Simulation summary

ZnCdSr4 (P4/mmm, #123) by r2SCAN → hyperbolic window width 0.00 eV, avg. Im ε_inter for λ from 800 to 2500 nm 23
Ba2Ir2GaSn3 (Cm) by r2SCAN → hyperbolic window width 0.00 eV, avg. Im ε_inter for λ from 800 to 2500 nm 29
AuNbTa2 (Cmmm, #65) by r2SCAN → hyperbolic window width 0.00 eV, avg. Im ε_inter for λ from 800 to 2500 nm 53
Au2Ag5Ca4 (P2/m, #10) by r2SCAN → hyperbolic window width 0.00 eV, avg. Im ε_inter for λ from 800 to 2500 nm 24
hexagonal Laves phase Fe2Ti by r2SCAN → hyperbolic window width 0.00 eV, avg. Im ε_inter for λ from 800 to 2500 nm 43
YPd6As4 (P-6m2) by r2SCAN → hyperbolic window width 0.00 eV, avg. Im ε_inter for λ from 800 to 2500 nm 43
SnZnIrCa (Cmc21, #36) by r2SCAN → hyperbolic window width 0.00 eV, avg. Im ε_inter for λ from 800 to 2500 nm 33
palladium monotelluride (R3m, #160) by r2SCAN → hyperbolic window width 0.00 eV, avg. Im ε_inter for λ from 800 to 2500 nm 35